First-principles data

| compound | case | method | wavenumber of the lowest-lying optical phonon at the Brillouin zone centre (negative if imaginary) [cm⁻¹] | direction-averaged optical dielectric constant | polarization-averaged long-wavelength refractive index |
|---|---|---|---|---|---|
| orthorhombic InYO₃ | (010) biaxial strain, ε = +0.8% | DFT-r2SCAN | 16.29 | 4.240 | 2.059 |